Computed values

monoclinic Li$_2$ZnSi$_3$ in Cm, no. 8, neutral Li on the Si site (LiSi) (next to 3 Li and 4 Si), simulation box of 24 atoms | PW91 | density of states within about 0.4 eV of the Fermi energy 0.228 states/eV per atom
orthorhombic TiTaAl$_6$ in Cmmm, no. 65 | LDA | density of states within about 0.4 eV of the Fermi energy 0.311 states/eV per atom
monoclinic AuCu$_3$Sn$_4$ in P2/m, no. 10, neutral Au-site vacancy (VAu), simulation box of 32 atoms | GGA-PBEsol | density of states within about 0.4 eV of the Fermi energy 0.376 states/eV per atom
orthorhombic Co$_2$Ni$_2$Si$_7$Ge in Fmm2, no. 42, substitutional Cu impurity at the Si site (CuSi) (site 1 of 5), 1 in every 14 substituted | GGA-PBE | density of states within about 0.4 eV of the Fermi energy 0.318 states/eV per atom
A15 Mo$_3$Si, neutral interstitial H atom (H$_{\mathrm{i}}$), simulation box of 32 atoms | GGA-PBE | density of states within about 0.4 eV of the Fermi energy 0.489 states/eV per atom
trigonal TaMoN$_2$ in P$\bar{3}$m1, no. 164, substitutional vanadium impurity at the Mo site (site 1 of 2), 1 in every 8 substituted | r²SCAN | density of states within about 0.4 eV of the Fermi energy 0.410 states/eV per atom
NbW$_2$S$_6$, substitutional Cl impurity at the S site (ClS) (next to 1 Nb and 2 W) in a sheet, 1 in every 30 substituted | GGA-PBEsol | density of states within about 0.4 eV of the Fermi energy 0.314 states/eV per atom
NbMoS4, sheet | GFN1-xTB (tight binding) | density of states within about 0.4 eV of the Fermi energy 0.609 states/eV per atom